1. Rh3NiGa2 (space group P-3m1), (11-20) surface, 4.2 Å film: DFT-r2SCAN mean nearest-neighbor separation 2.518 angstrom, slab thickness between the outermost nuclei 2.308 angstrom, shortest interatomic distance 2.492 angstrom
2. Cl₃Li₂Tl (space group #71), (010) surface, 12.8 Å thick film: DFT-HSE06 mean nearest-neighbor separation 2.535 angstrom, slab thickness between the outermost nuclei 10.64 angstrom, shortest interatomic distance 2.347 angstrom
3. KNa₂Se₄V (space group #121), (100) surface, 7.5 Å thick film: DFT-HSE06 mean nearest-neighbor separation 2.542 angstrom, slab thickness between the outermost nuclei 6.729 angstrom, shortest interatomic distance 2.223 angstrom
4. Be₂HgSe₄Zn (space group #8), (010) surface, 7.7 Å thick film: DFT-HSE06 mean nearest-neighbor separation 2.272 angstrom, slab thickness between the outermost nuclei 6.779 angstrom, shortest interatomic distance 2.165 angstrom
5. AlFe₅Si₄ (space group #123), (101) surface, 8.1 Å thick film: DFT-PBEsol mean nearest-neighbor separation 2.328 angstrom, slab thickness between the outermost nuclei 7.490 angstrom, shortest interatomic distance 2.268 angstrom
6. IrTi₂V₂ (space group #139), (110) surface, 4.3 Å thick film: DFT-r2SCAN mean nearest-neighbor separation 2.409 angstrom, slab thickness between the outermost nuclei 2.326 angstrom, shortest interatomic distance 2.194 angstrom
7. Ba₂O₅RbTa (space group #71), (100) surface, 6.1 Å thick film: DFT-HSE06 mean nearest-neighbor separation 2.235 angstrom, slab thickness between the outermost nuclei 4.183 angstrom, shortest interatomic distance 1.899 angstrom
8. Mg₃Rh₄V (space group #166), (101̄0) surface, 5.0 Å thick film: DFT-r2SCAN mean nearest-neighbor separation 2.460 angstrom, slab thickness between the outermost nuclei 4.374 angstrom, shortest interatomic distance 2.198 angstrom
9. Ag₃Mg₄Rh₂ (space group #164), (101̄0) surface, 3.8 Å thick film: DFT-r2SCAN mean nearest-neighbor separation 2.594 angstrom, slab thickness between the outermost nuclei 3.395 angstrom, shortest interatomic distance 2.525 angstrom
10. BIr (space group #187), (112̄0) surface, 7.5 Å thick film: DFT-r2SCAN mean nearest-neighbor separation 2.123 angstrom, slab thickness between the outermost nuclei 5.955 angstrom, shortest interatomic distance 2.048 angstrom
11. CoCuNi₄ (space group #123), (101) surface, 9.6 Å thick film: DFT-PBEsol mean nearest-neighbor separation 2.390 angstrom, slab thickness between the outermost nuclei 8.515 angstrom, shortest interatomic distance 2.324 angstrom
12. Ga₁₀La₂Pd (space group #139), (101) surface, 8.6 Å thick film: DFT-r2SCAN mean nearest-neighbor separation 2.661 angstrom, slab thickness between the outermost nuclei 8.075 angstrom, shortest interatomic distance 2.466 angstrom
13. Cs₂S₄SrZn₂ (space group #12), (110) surface, 11.8 Å thick film: DFT-PBEsol mean nearest-neighbor separation 2.566 angstrom, slab thickness between the outermost nuclei 11.40 angstrom, shortest interatomic distance 2.164 angstrom
14. Au₄BaLa (space group #191), (112̄0) surface, 7.1 Å thick film: DFT-r2SCAN mean nearest-neighbor separation 2.967 angstrom, slab thickness between the outermost nuclei 4.902 angstrom, shortest interatomic distance 2.808 angstrom
15. NiRh₃Ru₄ (space group #187), (112̄0) surface, 5.4 Å thick film: DFT-r2SCAN mean nearest-neighbor separation 2.514 angstrom, slab thickness between the outermost nuclei 3.962 angstrom, shortest interatomic distance 2.402 angstrom
16. Ru₅SnTi₄ (space group #123), (110) surface, 4.3 Å thick film: DFT-r2SCAN mean nearest-neighbor separation 2.493 angstrom, slab thickness between the outermost nuclei 2.957 angstrom, shortest interatomic distance 2.438 angstrom
17. Au₂RhSc₃ (space group #123), (101) surface, 9.4 Å thick film: DFT-r2SCAN mean nearest-neighbor separation 2.738 angstrom, slab thickness between the outermost nuclei 8.338 angstrom, shortest interatomic distance 2.548 angstrom
18. Ca₂InPd₄Sn, thin (101̄0)-oriented layer, approx. thickness 8 Å, Mg instead of the outermost Ca: DFT-PBEsol mean nearest-neighbor separation 2.632 angstrom, separation of the outermost nuclei along the surface normal 6.241 angstrom, nearest-neighbour separation between a substitutional atom and the host film 2.573 angstrom
19. vacancy-ordered double perovskite Br₆PdRb₂, (110) surface, 14.6 Å thick film: DFT-HSE06 mean nearest-neighbor separation 2.725 angstrom, slab thickness between the outermost nuclei 14.57 angstrom, shortest interatomic distance 2.458 angstrom
20. MnRhCoSi (space group F-43m), (110) surface, 8.1 Å film: DFT-PBEsol mean nearest-neighbor separation 2.414 angstrom, slab thickness between the outermost nuclei 6.460 angstrom, shortest interatomic distance 2.316 angstrom
21. MnNi₂ (space group #141), (001) surface, 10.8 Å thick film: DFT-PBEsol mean nearest-neighbor separation 2.446 angstrom, slab thickness between the outermost nuclei 8.976 angstrom, shortest interatomic distance 2.422 angstrom
22. Nb₂Ni₇ (space group #12), (001) surface, 11.7 Å thick film: DFT-r2SCAN mean nearest-neighbor separation 2.399 angstrom, slab thickness between the outermost nuclei 9.956 angstrom, shortest interatomic distance 2.281 angstrom
23. Mg6PtGa2 (space group P-62m), (10-10) surface, 13.4 Å film: DFT-r2SCAN mean nearest-neighbor separation 2.760 angstrom, slab thickness between the outermost nuclei 11.40 angstrom, shortest interatomic distance 2.653 angstrom
24. Ta7Mo (space group R-3m), (11-20) surface, 9.2 Å film: DFT-r2SCAN mean nearest-neighbor separation 2.716 angstrom, slab thickness between the outermost nuclei 6.835 angstrom, shortest interatomic distance 2.679 angstrom
25. BGaNP (space group #156), (112̄0) surface, 9.5 Å thick film: DFT-HSE06 mean nearest-neighbor separation 1.719 angstrom, slab thickness between the outermost nuclei 8.436 angstrom, shortest interatomic distance 1.396 angstrom
26. Ga₂PtZr₂ (space group #127), (100) surface, 13.0 Å thick film: DFT-r2SCAN mean nearest-neighbor separation 2.633 angstrom, slab thickness between the outermost nuclei 12.09 angstrom, shortest interatomic distance 2.502 angstrom
27. hexagonal B₂Mg, (101̄1) surface, 8.5 Å thick film: DFT-r2SCAN mean nearest-neighbor separation 1.927 angstrom, slab thickness between the outermost nuclei 6.744 angstrom, shortest interatomic distance 1.630 angstrom
28. AsBiSe₃ (space group #160), nanosheet, 3-layer stack: r2SCAN+rVV10 mean nearest-neighbor separation 2.761 angstrom, separation of the outermost nuclei along the surface normal 25.84 angstrom, mean spacing of neighbouring layers 9.556 angstrom
29. ordered Ta₀.₁Nb₀.₉ (space group #123), (110) surface, 4.6 Å thick film: DFT-r2SCAN mean nearest-neighbor separation 2.694 angstrom, slab thickness between the outermost nuclei 2.288 angstrom, shortest interatomic distance 2.687 angstrom
30. Mo₄TaTi₂W₂ (space group #12), (001) surface, 6.7 Å thick film: DFT-r2SCAN mean nearest-neighbor separation 2.657 angstrom, slab thickness between the outermost nuclei 4.466 angstrom, shortest interatomic distance 2.590 angstrom
31. Al₅MgSc₄ (space group #123), (110) surface, 4.5 Å thick film: DFT-r2SCAN mean nearest-neighbor separation 2.853 angstrom, slab thickness between the outermost nuclei 3.737 angstrom, shortest interatomic distance 2.807 angstrom
32. NbIr (space group P21/m), (001) surface, 19.5 Å film: DFT-PBEsol mean nearest-neighbor separation 2.662 angstrom, slab thickness between the outermost nuclei 17.40 angstrom, shortest interatomic distance 2.642 angstrom